DFT results

We ran rev-vdW-DF2 on inward diffusion of P at the Si/Ti-terminated TiSi(210) surface (axes b < c < a, 1.0 P atoms/nm², from its most stable site on the surface to that up to 2.15 Å deep) (remark: not checked against measurements; a lower route may have been missed; the saddle leads to a state with a displaced host atom) and found that its overall energy barrier without zero-point correction is 2.86 eV, its ZPE-corrected barrier minus uncorrected barrier is 0 eV and its pre-exponential factor at 300 °C is 2.6e+12 s⁻¹.
When polar orthorhombic (Pca21) Hf0.5Zr0.5O2 with Sc on 12.5% of the cation sites and compensating vacancies on 3.12% of the O sites ((111) film at 0% biaxial strain, one quasi-random Hf14Zr14Sc4O62 cell, uniform polarization reversal through the tetragonal structure) is calculated with r²SCAN+rVV10 (remark: this method missed its lab check; real films switch at far lower fields), the intrinsic switching field from the maximum slope of the energy path, forward is 6.0 MV/cm and the intrinsic switching field from the maximum slope of the energy path, backward is 6.2 MV/cm.
We ran r²SCAN on r²SCAN+rVV10 geometries on a surface Zr atom (bonded to 6 O and H; 0.9 Å below the adsorbate-free surface's top heavy atom) beside intact adsorbed SiHCl3 on bare monoclinic ZrO2(-111) (coverage 0.75 per nm²) (remark: at best metastable, as a reacted form is lower) and found that its ground-state partial charge on Zr from Bader analysis is 2.59 e and its atoms-in-molecules (AIM) charge on Zr with the core vacancy present and its charge counted is 2.63 e.
When a surface O atom (bonded to Zn, and to W of the adsorbate; 0.2 Å above the adsorbate-free surface's top heavy atom) beside the adsorbed product of the step O-H* + WF6 → O-WF5* + HF on hydroxylated wurtzite ZnO(101̄0) slab with surface densities of 3.0 terminal OH, 3.0 bridging OH and 3.0 H₂O per nm² (areal coverage of 0.75 per square nanometer) is calculated with PBEsol ΔSCF on r²SCAN+rVV10 geometries (remark: its lab check passed, but had no case like this; the product may have lower forms; less sure, as electrons probably drifted into a level that the hole pulls down), the binding energy Eb of the oxygen 1s level with respect to the vacuum level of the surface without adsorbates (calibrated to one measured line) is 536.53 eV and the O 1s CLS relative to the substrate component is 1.49 eV.